First-principles data

Y2Ru3Cu (space group R-3m), neutral Cu-on-Ru antisite, 24-atom cell, from the pure elements / DFT-PBEsol / ΔE_f: -0.09 eV
tetragonal WRb₂ClBr₅ (space group No. 107), v_Br⁰ (site 1 of 2), 36-atom cell, from the pure elements / WC (remark: doubtful: it includes the strain energy of another functional's geometry) / ΔE_f: 2.88 eV
cubic Cu₃AsS₄ (space group No. 215), Li_As, 1 in 8 / optB88-vdW / density of states within about 0.4 eV of the Fermi energy: 0.441 states/eV per atom
SrTcO3 (space group C2/m), (100) surface, 18.2 Å film / HISS / theoretical minimum direct band gap: 2.083 eV